Crystal & Symmetry & System & Functional & Remark & Result \\
\hline
Ga$_{3}$Mg$_{2}$Pd & Pmm2 & - & PET-OMat-S (machine-learned potential) & - & average volume per atom 18.0 A^3/atom \\
BaPbSe$_{2}$ & P6$_{3}$/mmc & keeping the BaCaSe$_{2}$ lattice & PBEsol & without LO-TO splitting & highest optical phonon frequency at Γ 180 cm⁻¹ \\
GaAlPSb & Pmm2 & +3% biaxial strain in the (010) plane & PET-MAD-S 1.6 (machine-learned potential) & - & mean phonon thermal conductivity κ$_{ph}$ at a temperature of 300 K 21.81 W/mK; Tr(κ$_{L}$)/3 at 300 K with zero isotopic mass variance 22.33 W/mK \\
GeO$_{8}$SnZr$_{2}$ & I$\bar{4}$ & - & HSE06 & - & computed bandgap 5.42 eV \\